Calculated properties

Q: What does r2SCAN+rVV10 give for FeTeSe (Pmn21, orthorhombic)?
A: The compression modulus is 113 GPa.

Q: What does PBEsol give for ScMo2C2H (Immm, orthorhombic)?
A: The compression modulus is 218 GPa.

Q: What does r2SCAN give for ScHfTe3 (P3m1, trigonal)?
A: The compression modulus is 24 GPa.

Task: estimate the r2SCAN result for Y3Ga2Ge2 (Immm, orthorhombic).
Answer: compression modulus 84 GPa

Q: What does r2SCAN+rVV10 give for W3O6(P2O7) (Amm2)?
A: The compression modulus is 83 GPa.

Q: What does r2SCAN give for Zn4AlO5 (I-4, tetragonal)?
A: The compression modulus is 145 GPa.

Q: What does r2SCAN give for Rh3Sn2Si (P-62m, hexagonal)?
A: The compression modulus is 156 GPa.

Task: estimate the PBEsol result for Pd2Ag11Zn7 (P4/mmm, tetragonal).
Answer: compression modulus 123 GPa

Task: estimate the r2SCAN+rVV10 result for smithite (AgAsS2).
Answer: compression modulus 37 GPa

Task: estimate the r2SCAN result for Ga2Nb4O13 (C2/m).
Answer: compression modulus 188 GPa

Q: What does r2SCAN+U give for FeIrO2 (R-3m, rhombohedral)?
A: The compression modulus is 222 GPa.

Q: What does r2SCAN+U give for Ba2CuO3 (Cmcm, orthorhombic)?
A: The compression modulus is 89 GPa.

Q: What does r2SCAN give for TlGeTe2 (P21/c, monoclinic)?
A: The compression modulus is 12 GPa.

Task: estimate the r2SCAN result for InSb2 (P-3m1, trigonal).
Answer: compression modulus 48 GPa

Q: What does r2SCAN give for Ti3Pd2CuO (Fd-3m)?
A: The compression modulus is 187 GPa.

Q: What does r2SCAN give for MgSc2O4 (Fd-3m)?
A: The compression modulus is 156 GPa.